DFT results

DFT-r2SCAN predicts that Ti4WCo3 (P4/mmm) has a nearest neighbours (Ti–Co) of 2.59 Å and a nearest neighbours (Ti–W) of 2.70 Å.